First-principles data

Calculations on Ba2CaCu2ZnO6 (P4/mmm) with r²SCAN+U yield a mean Bader basin volume (Ba) of 24.3 Å³, a mean Bader basin volume (Ca) of 11.1 Å³, a mean Bader basin volume (Cu) of 10.5 Å³, a mean Bader basin volume (Zn) of 22.5 Å³ and a mean Bader basin volume (O) of 13.9 Å³.

Calculations on InAuPtBa (No. 160) with r²SCAN yield a reflectance (450 nm) of 44 %, a reflectance (550 nm) of 51 %, a reflectance (633 nm) of 60 % and a reflectance (650 nm) of 60 %.

With r²SCAN + spin-orbit coupling, we obtain for C38H28N2O8 (No. 2) a valence spin splitting of 0.00 meV, a valence spin splitting coefficient α of 0.00 eV Å, a conduction spin splitting of 0.00 meV and a conduction spin splitting coefficient α of 0.00 eV Å.

With r²SCAN, we obtain for GaMg4 (No. 74) a width of hyperbolic range of 0.00 eV and a mean interband ε2 from 800 to 2500 nm of 75.